Computed values

With r2SCAN, we obtain for CaMgTi2O6 in C2/c a Ti–O nearest-neighbor distance of 1.75 angstrom, a Mg–O nearest-neighbor distance of 2.10 angstrom and a Ca–O nearest-neighbor distance of 2.33 angstrom.
Calculations on Co5InAl4 in P4/mmm with r2SCAN yield a Co–Al nearest-neighbor distance of 2.45 angstrom and a Co–In nearest-neighbor distance of 2.69 angstrom.
With r2SCAN, we obtain for Sc2Cu6Al5 in Pm-3 a Cu–Al nearest-neighbor distance of 2.43 angstrom and a Sc–Cu nearest-neighbor distance of 2.85 angstrom.
With r2SCAN, we obtain for La2IrPt3Sb4 in P-4m2 a Pt–Sb nearest-neighbor distance of 2.61 angstrom, an Ir–Sb nearest-neighbor distance of 2.68 angstrom and a La–Ir nearest-neighbor distance of 3.40 angstrom.
With r2SCAN, we obtain for Na2BaCeF8 in I-4m2 a Ce–F nearest-neighbor distance of 2.28 angstrom, a Na–F nearest-neighbor distance of 2.50 angstrom and a Ba–F nearest-neighbor distance of 2.60 angstrom.
Calculations on NbPt6In in P4/mmm with r2SCAN yield a Nb–Pt nearest-neighbor distance of 2.76 angstrom, a nearest-neighbour Pt–Pt distance of 2.76 angstrom and a Pt–In nearest-neighbor distance of 2.83 angstrom.
Calculations on Cs2ZrMo3O12 in C2/c with r2SCAN yield a Mo–O nearest-neighbor distance of 1.72 angstrom, a Zr–O nearest-neighbor distance of 2.07 angstrom and a Cs–O nearest-neighbor distance of 3.15 angstrom.
Calculations on ScHfZr2N in P4/mmm with r2SCAN yield a Hf–N nearest-neighbor distance of 2.21 angstrom, a Zr–N nearest-neighbor distance of 2.31 angstrom and a Sc–Zr nearest-neighbor distance of 3.20 angstrom.